We ran ωB97M-V/SMD//B3LYP-D4 with no outer waters on aqueous-phase [TeO(H$_3$SiO$_4$)$_2$(OH)$_3$]− (octahedral, singlet, ligand bound by 2 O, protonated at O ×6; ligand, in any protonation state: silicate) and found that its lowest Wiberg bond order from Te to the ligand's O is 0.50, its highest Wiberg bond order from Te to the ligand's O is 0.53, its Wiberg bond order from Te to oxo is 0.83, its lowest Wiberg bond order from Te to hydroxide is 0.57 and its highest Wiberg bond order from Te to hydroxide is 0.60.